Simulation summary

formula; symmetry; case; theory; remark; result
zinc-blende InP; F-43m; vacancy of In next to a vacancy of P, charge 0, atom: P with 4 In at 2.52 to 2.61 Å, 4.2 Å from the defect; r²SCAN ΔSCF; "such values missed their lab check, which had only other elements; one k-point can split like atoms by about 0.3 eV"; "change in phosphorus 2p binding energy from its perfect-crystal value 0.32 eV; initial-state P 2p binding-energy shift with respect to the pristine crystal 0.36 eV; final-state relaxation contribution to the P 2p BE shift from the perfect-lattice value -0.04 eV"
zinc-blende GaP; F-43m; Si on Ga's site, charge +1, atom: P with 1 Si at 2.28 Å and 3 Ga at 2.40 Å, 2.3 Å from the defect; PBEsol ΔSCF on r²SCAN geometries; such values missed their lab check, which had only other elements; change in phosphorus 2p binding energy from its perfect-crystal value 0.65 eV
diamond-cubic Ge; Fd-3m; C on Ge's site next to P on Ge's site, at the measured lattice, charge -1, atom: P with 3 Ge at 2.36 to 2.37 Å, part of the defect; PBEsol ΔSCF on r²SCAN geometries; "such values missed their lab check, which had only other elements; one k-point can split like atoms by about 0.3 eV; less sure, as charge may have moved towards the hole"; P 2p core-level shift with respect to P_Ge in the +1 charge state -1.28 eV